{"compound": "Li₄Zr₅N₇", "space_group": "P3̄m1", "method": "r²SCAN", "rigidity modulus [GPa]": 134, "tensile modulus [GPa]": 321}
{"compound": "ErZr2TaRu4", "space_group": "P4/mmm", "system": "(001) surface", "method": "r²SCAN", "WF [eV]": 2.63}
{"compound": "Sc₃ZrTiN₅", "space_group": "R3m", "method": "r²SCAN", "calculated electronic band gap [eV]": 0.00}
{"compound": "CdSb₂I₂", "space_group": "R3̄m", "method": "HSE", "calculated direct band gap [eV]": 1.49}
{"compound": "Gd₂TiNbO₆N", "space_group": "Imma", "method": "a learned potential, on a structure that the potential relaxed and DFT didn't", "MLIP-relaxed volume (no DFT relaxation) [Å³/atom]": 12.25, "ΔE_f with both energy and relaxation from an ML potential instead of DFT [eV atom⁻¹]": -3.159, "MLIP energy above competing phases (MLIP-relaxed structure, no DFT relaxation) [meV/atom]": 71}
{"compound": "KBa₂CrNbReO₉", "space_group": "P3m1", "method": "r²SCAN", "rigidity modulus [GPa]": 107, "tensile modulus [GPa]": 267}
{"compound": "YCdZn2P3", "space_group": "Cmc21", "method": "GGA-PBEsol", "net spin moment [μB/atom]": 0.00}
{"compound": "VFe₂Al₃(112̄1) surface", "space_group": "P3̄m1", "method": "r²SCAN", "surface energy [J m-2]": 2.05}
{"compound": "Ti₃C₂Se", "space_group": "P3̄m1", "method": "GGA-PBEsol", "density ρ [g/cc]": 5.64, "energy relative to the most stable decomposition products [meV/atom]": 64, "density of states at the Fermi energy [per eV per atom]": 0.36}
{"compound": "B4CN2", "space_group": "Imma", "method": "PBEsol with the coupling to phonons", "electronic specific heat coefficient γ [mJ/(mol K²)]": 1.57}
{"compound": "K₂MgSb", "space_group": "P4/nmm", "system": "wavelength: 555, thickness: 200", "method": "GGA-PBEsol", "color coordinate a*": 0.00, "CIE b*": -14, "C* value in CIELAB colour space": 14, "solar absorptance α_s (flat surface) [%]": 69, "daylight transmittance at a film thickness of 200 nm [%]": 3, "energy width of the hyperbolic regime [eV]": 0.52}
{"compound": "KFePtO4", "space_group": "P-1", "method": "r²SCAN+U", "phonon mean free path at 50% cumulative lattice thermal conductivity at room temperature (BTE, r2SCAN+U) [nm]": 39.4, "Γ_4ph/Γ_total of heat-carrying phonons at room temperature (r2SCAN+U, BTE) [%]": 8.6}
{"compound": "Cs₄BeBiSb(0001) surface", "space_group": "R3m", "method": "r²SCAN+rVV10", "surface energy [J m-2]": 0.16}
{"compound": "Si₅C₂N₄", "space_group": "Cm", "system": "temperature: 300, grain: 20", "method": "Boltzmann equation in PET-MAD, on a structure that the potential relaxed and DFT didn't", "proportion of lattice thermal conductivity due to interband phonon tunnelling at room temperature (Boltzmann transport, machine-learned interatomic potential) [%]": 0.08, "relative contribution of four-phonon processes to the scattering of heat-carrying modes at room temperature, from the Boltzmann transport equation with a machine-learned potential [%]": 1.1, "mean free path above which phonons carry half of the heat at room temperature (Boltzmann transport, machine-learned potential) [nm]": 514.4, "phonon thermal conductivity along a at room temperature from the BTE with MLIP force constants [W/mK]": 211.86, "b-axis lattice thermal conductivity at room temperature (machine-learned interatomic potential, phonon BTE) [W/mK]": 195.99, "κ_ph ∥ c (300 K, BTE, ML potential) [W/mK]": 199.83}
{"compound": "ordered Ga₀.₂Al₀.₈As", "space_group": "I4̄", "method": "r²SCAN", "density ρ [g/cc]": 4.01, "energy relative to the most stable decomposition products [meV/atom]": 2, "E_coh per atom [eV atom⁻¹]": 3.75}
{"compound": "Nb₄C₃Cl₂", "space_group": "P3̄m1", "method": "r²SCAN+rVV10", "calculated electronic band gap [eV]": 0.00}
{"compound": "Cs₇Cu₇O₁₂(O₂)₂", "space_group": "C2/m", "method": "r²SCAN+U", "K_0 [GPa]": 17}
{"compound": "SrNiCuP₂(112) surface", "space_group": "I4̄m2", "system": "spin-restricted", "method": "r²SCAN", "surface energy [J m-2]": 0.82}
{"compound": "Cs₂ThNi₆P₆", "space_group": "I4/mmm", "method": "r²SCAN", "ΔH_f [eV atom⁻¹]": -0.72}
{"compound": "Ta4V5Cr3", "space_group": "P-6m2", "method": "r²SCAN", "K_0 [GPa]": 227}
{"compound": "FeAuO₂", "space_group": "P6₃/mmc", "method": "r²SCAN+U", "rigidity modulus [GPa]": 52, "tensile modulus [GPa]": 140}
{"compound": "Zn2AsI", "space_group": "I-42d", "method": "HSE", "calculated electronic band gap [eV]": 2.30}
{"compound": "Li₃MgHf₁₂N₁₆", "space_group": "Immm", "method": "r²SCAN", "lowest of the three principal plasma energies [eV]": 4.36, "intermediate-to-maximum principal plasma frequency ratio": 0.93, "solar absorptance α_s (flat surface) [%]": 43, "daylight transmittance at a film thickness of 10 nm [%]": 88, "−ε_1/ε_2 at 633 nm": 0.10, "reflectivity at 633 nm [%]": 50}
{"compound": "CrVON", "space_group": "Pmm2", "system": "(100) surface", "method": "r²SCAN", "surface energy [J m-2]": 1.98}